Formula & Space group & Functional & Remark & E_f [eV atom⁻¹] & expt. \\
\hline
orthorhombic Fe₂Co₂PtNi₇ & Pmm2 & PBEsol & - & -0.06 & - \\
orthorhombic barium orthosilicate & Pnma & SevenNet-0 (machine-learned potential) & - & -3.02 & formation enthalpy = -2284.9 kJ/mol (298 K) \\
zinc-blende cadmium selenide & F4̄3m & LDA & - & -0.54 & CdSe (α, P63mc): formation enthalpy = -147.7 kJ/mol (298.15 K, second-law evaluation, Knudsen effusion vapour pressure) \\
monoclinic CrPd₃Co₂O₆ & C2/m & r2SCAN & doubtful: it includes the strain energy of another functional's geometry & -1.29 & - \\